First-principles data

| formula | system | method | remark | result |
|---|---|---|---|---|
| OH⁻ + N(CH3)4⁺ cleavage of SiF3-H at its Si-H bond in water | 3 additional explicit water molecules, 1 M preassociated etchant, associative pathway | PBE0-D3(BJ)/SMD//B3LYP-D4 | this method missed its lab check | Gibbs energy change from the separated reactants to the first intermediate (adduct) at 25 °C -76.2 kJ mol⁻¹; Gibbs free energy change from the separated reactants to the second intermediate, an adduct, at 25 °C -40.5 kJ mol⁻¹; Gibbs energy of the third transition state relative to the separated reactants (Si-H breaks and 3 H transfers, 25 °C) 17.7 kJ/mol; Gibbs free energy of the product complex relative to the separated reactants at 25 °C -149.6 kJ mol⁻¹ |
| the aqueous cleavage of the Si-Si bond of SiF3-SiH2F (a cluster model of silicon) by F⁻ | 3 further explicit waters, etchant at 1 mol/L, associative path | r²SCAN-D4/SMD//B3LYP-D4 | this method missed its lab check | Gibbs energy change from the separated reactants to the first intermediate (adduct) at 25 °C -36.1 kJ mol⁻¹; Gibbs energy of the Si–O bond-forming transition state (TS2) at 25 °C measured from the reactants at infinite separation -23.1 kJ mol⁻¹; Gibbs free energy change from the separated reactants to the second intermediate, an adduct, at 25 °C -30.4 kJ mol⁻¹; free energy of the third intermediate, with the bond cleaved and a new group attached to the centre, with respect to the isolated reactants at 25 °C 3.6 kJ mol⁻¹; G(TS4) − G(separated reactants) at 25 °C (TS4 involving 2 H transfers) 9.9 kJ mol⁻¹; Gibbs free energy of the product complex relative to the separated reactants at 25 °C -153.4 kJ mol⁻¹ |
| the aqueous cleavage of the Si-O bond of SiF3-OSiH3 (a cluster model of SiO2) by F⁻ | 6 further explicit waters, etchant at 1 mol/L, associative path | ωB97M-V/C-PCM//B3LYP-D4 | this method missed its lab check | Gibbs energy change from the separated reactants to the first intermediate (adduct) at 25 °C -33.3 kJ mol⁻¹; Gibbs energy of the Si–O bond-forming transition state (TS2) at 25 °C measured from the reactants at infinite separation -14.2 kJ mol⁻¹; Gibbs free energy change from the separated reactants to the second intermediate, an adduct, at 25 °C -39.5 kJ mol⁻¹; ΔG(INT3, adduct) vs. separated reactants at 25 °C -12.7 kJ mol⁻¹; ΔG(separated reactants → adduct Int4) at 25 °C -19.3 kJ mol⁻¹; ΔG of TS5 (Si–O cleavage) vs. separated reactants at 25 °C -9.8 kJ mol⁻¹ |